Calculated properties

DFT-PBEsol run on VNi₃ (P6₃/mmc) finished: N(E) within ~0.4 eV of EF = 0.900 states/eV per atom, Hill-averaged shear modulus GH = 107.0 GPa, Young's modulus (Voigt–Reuss–Hill average) = 279.8 GPa, C11 = 422.1 GPa, C12 = 169.2 GPa, C13 = 139.3 GPa
HISS run on PtPd₃Ni₄Si₈ (Pm), neutral Va_Pd (site 1 of 3), 32-atom cell finished: N(E) within ~0.4 eV of EF = 0.205 states/eV per atom
DFT-PBEsol run on Ta₂Ni₃Zn (P6₃/mmc), W_Ta, 1 in 12 finished: N(E) within ~0.4 eV of EF = 1.059 states/eV per atom
AM05 run on Y₂CuSe (P2₁/m), neutral Yᵢ, 32-atom cell finished: N(E) within ~0.4 eV of EF = 0.643 states/eV per atom
DFT-PBEsol run on Sc₆Si₂C (Fm-3m) finished: N(E) within ~0.4 eV of EF = 0.894 states/eV per atom
r2SCAN+rVV10 run on Sr₃ZnN (R-3m), Ni_Zn, 1 in 7 finished: N(E) within ~0.4 eV of EF = 0.683 states/eV per atom
WC run on ScHfAg (Pnma) finished: N(E) within ~0.4 eV of EF = 1.036 states/eV per atom
optB88-vdW run on LaIrPdAs₂ (P4/nmm) finished: N(E) within ~0.4 eV of EF = 0.436 states/eV per atom
DFT-r2SCAN run on NaBa₂Ta₃O₉ (P-3m1), S_O (4-fold site), 1 in 18 finished: N(E) within ~0.4 eV of EF = 0.211 states/eV per atom
DFT-r2SCAN run on Cu₈In₃Sn (Cm), neutral Va_Cu (site 1 of 4), 36-atom cell finished: N(E) within ~0.4 eV of EF = 0.233 states/eV per atom
DFT-r2SCAN run on Sc6HfZrO12 (Pm) finished: N(E) within ~0.4 eV of EF = 0.123 states/eV per atom, Hill-averaged shear modulus GH = 95.04 GPa, Young's modulus (Voigt–Reuss–Hill average) = 246.5 GPa, energy relative to the composition-weighted average of Sc₃ZrO₆ and Sc₃HfO₆ in their P21/m forms = 0.126 meV atom⁻¹, νH = 0.297, speed of sound (longitudinal, polycrystalline) = 7.727 km s⁻¹
DFT-PBEsol run on NbVMo6 (P4/mmm) finished: N(E) within ~0.4 eV of EF = 0.551 states/eV per atom